Computed values

Formula & Case & Theory & Remark & Result \\
\hline
β-Si3N4(0001) (6.0 OH/nm², 6.0 NH/nm²) after uptake of 4.0 HF/nm² & lateral cell area of 1.50 nm² & r²SCAN+rVV10 & a rebuilt layer, which a real surface needn't reach; the starting surface has a lower form & mean Bader charge before the modification (surface Si bonded to 1 F of the added atoms) 3.23 e; mean Bader charge after the modification (surface Si bonded to 1 F of the added atoms) 3.29 e; mean length of the intact back bonds to N before the modification (surface Si bonded to 1 F of the added atoms) 1.735 Å; mean length of the intact back bonds to N after the modification (surface Si bonded to 1 F of the added atoms) 1.718 Å \\
Ge(100) slab with I surface coverage of 4.7 atoms per square nanometre, built from the bare p(2×2) surface with buckled dimers & lateral cell area of 1.28 nm² & r²SCAN+rVV10 & - & mean Bader charge before the modification (surface Ge bonded to 1 I of the added atoms) 0.07 e; mean Bader charge after the modification (surface Ge bonded to 1 I of the added atoms) 0.27 e; mean length of the intact back bonds to Ge before the modification (surface Ge bonded to 1 I of the added atoms) 2.500 Å; mean length of the intact back bonds to Ge after the modification (surface Ge bonded to 1 I of the added atoms) 2.480 Å \\
11.2 F/nm² adsorbed on the initially bare 4H-SiC (11-20) surface & lateral cell area of 1.07 nm² & r²SCAN+rVV10 & a rebuilt layer, which a real surface needn't reach & mean Bader charge before the modification (surface Si bonded to 1 F of the added atoms) 2.78 e; mean Bader charge after the modification (surface Si bonded to 1 F of the added atoms) 2.89 e; mean length of the intact back bonds to C before the modification (surface Si bonded to 1 F of the added atoms) 1.819 Å; mean length of the intact back bonds to C after the modification (surface Si bonded to 1 F of the added atoms) 1.866 Å \\
originally adsorbate-free bixbyite Y2O3(111) following oxygen-to-bromine exchange (6.2 O removed per nm², 2 Br added per O removed) & lateral cell area of 1.94 nm² & r²SCAN+rVV10 & a rebuilt layer, which a real surface needn't reach & mean Bader charge before the modification (lifted surface Y bonded to 6 Br of the added atoms) 2.19 e; mean Bader charge after the modification (lifted surface Y bonded to 6 Br of the added atoms) 2.07 e \\
initially adsorbate-free CoSi2(111) with an outermost Si-Co-Si trilayer, bearing 12.8 adsorbed Br atoms per nm² & lateral cell area of 1.10 nm² & r²SCAN+rVV10 & a rebuilt layer, which a real surface needn't reach & mean Bader charge before the modification (surface Si bonded to 1 Br of the added atoms) 0.41 e; mean Bader charge after the modification (surface Si bonded to 1 Br of the added atoms) 0.68 e; mean length of the intact back bonds to Co before the modification (surface Si bonded to 1 Br of the added atoms) 2.264 Å; mean length of the intact back bonds to Co after the modification (surface Si bonded to 1 Br of the added atoms) 2.379 Å \\
O-adsorbed InP(110) (θ = 2.0 O/nm², initially adsorbate-free surface) & lateral cell area of 1.47 nm² & r²SCAN+rVV10 & a rebuilt layer, which a real surface needn't reach & mean Bader charge before the modification (lifted surface P bonded to 2 O of the added atoms) -0.82 e; mean Bader charge after the modification (lifted surface P bonded to 2 O of the added atoms) 2.16 e \\
SrTiO3(001) (tetragonal, TiO2-terminated), starting from the bare surface, with 5.0 O per square nanometre exchanged for 2 Cl apiece & lateral cell area of 1.21 nm² & r²SCAN+rVV10 & a rebuilt layer, which a real surface needn't reach & mean Bader charge before the modification (lifted surface Ti bonded to 3 Cl of the added atoms) 2.29 e; mean Bader charge after the modification (lifted surface Ti bonded to 3 Cl of the added atoms) 2.21 e; mean length of the intact back bonds to O before the modification (lifted surface Ti bonded to 3 Cl of the added atoms) 1.944 Å; mean length of the intact back bonds to O after the modification (lifted surface Ti bonded to 3 Cl of the added atoms) 1.807 Å \\
Nb(110) slab, initially bare, with Br surface coverage of 9.8 atoms per square nanometre & lateral cell area of 0.92 nm² & r²SCAN+rVV10 & - & mean Bader charge before the modification (surface Nb bonded to 3 Br of the added atoms) -0.10 e; mean Bader charge after the modification (surface Nb bonded to 3 Br of the added atoms) 0.42 e; mean length of the intact back bonds to Nb before the modification (surface Nb bonded to 3 Br of the added atoms) 2.827 Å; mean length of the intact back bonds to Nb after the modification (surface Nb bonded to 3 Br of the added atoms) 2.889 Å \\